Computed values

potassium neodymium niobium oxide (KNd₂NbO₆) [P2₁/c], (011) slab, against: TiO2 by band alignment (HSE06, as a correction to r²SCAN+rVV10) (remark: about 0.7 eV less on a face of like energy; 4f levels left out) → HSE06 electron injection barrier from rutile TiO₂ at the most stable facet 5.42 eV
(010) ZnBeSi₂N₄ surface [Pc], against: TiO2 by band alignment (HSE06, as a correction to r²SCAN+rVV10) (remark: about 0.4 eV more on a face of like energy) → HSE06 electron injection barrier from rutile TiO₂ at the most stable facet 3.86 eV